[HISS] Zn4AgLiAu6 [I4/mmm]: computed energy band gap = 0.00 eV
[r2SCAN] InAgCaSi2 [I-4m2] (remark: doubtful): N(E) within ~0.2 eV of EF = 0.336 states/eV per atom
[PET-MAD-S 1.6+D3(BJ) (machine-learned potential)] PoSe2 [C2/m]: V/N = 29.5 Å³/atom
[HSE06+D3(BJ)] In2AsPSe8 [P1]: computed minimum direct energy gap = 1.504 eV
[r2SCAN] RhBa4AsBrCl [P2/m], uniaxial strain ε = +1% along [010]: total energy per atom referenced to zero strain = 0.448 meV per atom, uniaxial stress (tension positive) = 0.400 GPa
[PET-OMat-S (machine-learned potential)] AuIrHf4 [P4/mmm], +3% uniaxial deformation along [001], cell otherwise fixed (remark: without LO-TO splitting): maximum zone-center phonon frequency (no LO-TO splitting) = 161 cm-1
[MS-PBEl] ordered Na0.5Rb0.5O [Imm2]: CBM effective mass = 0.76 m_e
[PBEsol] ordered HgS0.75Se0.25 [Pmm2]: G_Hill = 15.13 GPa, E_VRH = 41.75 GPa, Poisson's ratio (Hill) = 0.380, aggregate compressional wave velocity VP = 3.173 km s⁻¹, aggregate shear-wave velocity VS = 1.397 km s⁻¹, Debye temperature from elastic constants = 158.2 K
[MEAM (force field)] AlN [P42/mnm], -1.5% uniaxial strain along [110] (remark: doubtful: it relaxed to a cell whose proportions differ from the given one's by over 8%): total energy per atom referenced to zero strain = 1.269 meV per atom, uniaxial stress (tension positive) = -2.502 GPa
[PET-MAD-S 1.6 (machine-learned potential)] BaSbH [R3m]: V/N = 30.3 Å³/atom
[LDA] Ta2Nb2NiPd [P4mm]: N(E) within ~0.4 eV of EF = 0.775 states/eV per atom
[mBJ] RhBaPO6 [P312]: CBM effective mass = 2.35 m_e